| Crystal | Case | Functional | Remark | Quadrupole coupling C_Q of ¹⁷O [MHz] | Field-gradient asymmetry η |
|---|---|---|---|---|---|
| amorphous InGaZnO$_{4}$ generated with a cooling rate of 270 K/ps | O atom (bonded to 1 In, 2 Ga and 1 Zn at 1.90 to 2.27 Å), non-defective cell, melt-quench realization 7 | r²SCAN | such values missed their lab check; a learned potential made the glass; the sign means little, as η is near 1 | -2.14 | 0.91 |